Calculations on Ba<sub>4</sub>PbSn<sub>5</sub>O<sub>15</sub> in P4/mmm (-1% biaxial strain in the (001) plane) with GGA-PBE yield a strain perpendicular to the (001) plane of 0.646 %.